An O atom (bonded to 1 In, 1 Ga and 1 Zn; 2.72 Å from the defect) at an O vacancy (charge +2; the missing O was bonded to 2 In, 1 Ga and 1 Zn; nearest metals Zn at 2.5 Å, In at 2.5 Å, Ga at 2.7 Å, In at 2.8 Å and Zn at 3.1 Å) in InGaZnO$_4$ with an amorphous structure was studied in DFT (r2SCAN) (remark: not checked against measurements; a learned potential made the glass; without the cell's charged background, about 0.2 eV higher per unit of positive charge; with the core hole its sign may differ), where its initial-state contribution to the O 1s binding energy shift from the average over O atoms in the defect-free film equals 0.12 eV and its initial-state O 1s core-level binding energy shift relative to the same atom in the defect-free structure equals 0.06 eV.